Calculated properties

α-quartz SiO2(0001) covered with geminal silanols at a density of 9.7 nm⁻², band of the O-H stretch of hydrogen-bonded OH bonded to Si (the higher in wavenumber of 2 such; one mode per cell) at the reacting site after the step O-H* + SiMe3(NMe2) → O-SiMe3* + HNMe2, supercell cross-section 1.4 nm²; rev-vdW-DF2 (remark: such values missed their lab check in r2SCAN+rVV10; the product may have lower forms); harmonic wavenumber 3353 cm-1
o-hafnium(IV) oxide (Pca21, No. 29), complex of Hf-site Si and O-site N, charge +3, at a 3-fold site of O, C1 symmetry, local vibrational mode: the 2nd highest of 2; PBEsol at r2SCAN's lattice (remark: its lab check passed, but had no case like this); harmonic wavenumber 820 cm-1